Simulation summary

CuAgCo (C2/m), (001) slab, 13.5 Å film by r2SCAN meta-GGA => net magnetic moment μ 0.6 Bohr magnetons per atom
FeMnCaSi2 (I-4m2) by v2-sregTM => net magnetic moment μ 0.7 Bohr magnetons per atom
PdNiCu2 (R-3m), (10-10) surface, 6.0 Å film by WC => net magnetic moment μ 0.1 Bohr magnetons per atom
Co5Ir4 (I4/mmm) by DFT (PBEsol) => net magnetic moment μ 0.6 Bohr magnetons per atom
YFeSi (P4/nmm), (100) surface, 10.0 Å film by DFT (PBEsol) => net magnetic moment μ 0.3 Bohr magnetons per atom
CaRhCoP2 (I-4m2), (100) surface, 5.8 Å film by HSE06 hybrid DFT => net magnetic moment μ 0.0 Bohr magnetons per atom
CoPuC2 (Amm2), (010) slab, 6.7 Å film by r2SCAN meta-GGA (remark: doubtful) => net magnetic moment μ 1.2 Bohr magnetons per atom
NiCoFe, (001) film, about 11 Å thick (on the ordered crystal's own axes) by DFT (PBEsol) => net magnetic moment μ 1.6 Bohr magnetons per atom
Ti2VSi2 (P4/mbm), (100) surface, 6.4 Å film by vdW-DF2 => net magnetic moment μ 0.3 Bohr magnetons per atom
CuF3 (copper trifluoride) (C2/m), sheet, 1 layer by PBEsol+SOC => net magnetic moment μ 0.5 Bohr magnetons per atom
NiCoFe3Mn (P4mm), (110) slab, 5.2 Å film by HSEsol => net magnetic moment μ 2.6 Bohr magnetons per atom
Mn2Te3 (P6_3/mcm) by DFT-LDA => net magnetic moment μ 1.2 Bohr magnetons per atom
Ni4CoSc5 (P4/mmm), (110) slab, 6.6 Å film by HSE06 hybrid DFT => net magnetic moment μ 0.0 Bohr magnetons per atom
CsK2OsO4 (I-4m2), (100) surface, 6.4 Å film by r2SCAN meta-GGA => net magnetic moment μ 0.1 Bohr magnetons per atom
Cr2MnO8 (P-3), sheet, 2 layers by mTASK => net magnetic moment μ 0.3 Bohr magnetons per atom
Ru3Co3Ge2Si (P-62m) by HSE06 hybrid DFT (remark: doubtful: it relaxed to a cell whose proportions differ from the given one's by over 8%) => net magnetic moment μ 0.9 Bohr magnetons per atom